formula; symmetry; functional; worst-axis resistivity scaling figure of merit ρ0 × λ [×10⁻¹⁶ Ω m²]
Al3Ir2NiSc2Zr; Amm2, no. 38; DFT (r2SCAN); 28.6